Calculated properties

* In3Sb2Te (Immm): Meep, on r2SCAN+rVV10 wire-grid polarization extinction ratio (PER) at 248 nm 18.0 dB, wire grid polariser transmission at 248 nm 45 %
* Ag3Ge (I4/mmm), gap: HSE06, wavelength: 248, period: 100, width: 30, height: 150: Meep, on r2SCAN wire-grid polarization extinction ratio (PER) at 248 nm 16.1 dB, wire grid polariser transmission at 248 nm 40 %